At the r²SCAN level, the (100) surface of SmCoSb2 (P4/nmm) (4.3 Å film) shows a net moment of 1.83 μB per atom.
According to HISS, ZrFeSb (P63mc, #186) has a net moment of 0.66 μB per atom.
According to GGA-PBEsol, a slab model of the (111) surface of Mn3Rh (thickness ≈ 8 Å, Fe substituted for the outermost Mn) (remark: doubtful) has a net moment of 0.24 μB per atom.
According to r²SCAN, a Rb2TiF5(010) slab (Immm, #71) (t_film = 12.6 Å) has a net moment of 0.12 μB per atom.
At the r²SCAN level, L12 Fe3Al (Pm-3m) shows a net moment of 1.80 μB per atom. As measured, Fe3Al (Fm-3m) has a saturation moment per atom of 1.3 μB.
According to GGA-PBEsol, an Y2FeGa6(111) slab (Fm-3m, #225) (t_film = 14.8 Å) has a net moment of 0.21 μB per atom.
At the HSE level, FeRu2Sn3 (Imma) shows a net moment of 0.56 μB per atom.
According to OFR2, TiMnO4 (I-4m2, #119) has a net moment of 0.50 μB per atom.
At the r²SCAN level, an Y6MnSn2(10-10) slab (P-62m, #189) (t_film = 14.0 Å) shows a net moment of 0.01 μB per atom.
According to r²SCAN, the (001) surface of lacunar spinel V4GeSe8 (F-43m) (10.0 Å film) (remark: doubtful: the result may owe much to the strain of another method's geometry) has a net moment of 0.45 μB per atom.
According to HSEsol, a free-standing 2D crystal of Nb3ReSe8 (Cm, #8) (2-layer) has a net moment of 0.16 μB per atom.
At the r²SCAN+rVV10 level, the (110) surface of TiFeCoSn (F-43m) (6.3 Å film) (remark: doubtful) shows a net moment of 0.79 μB per atom.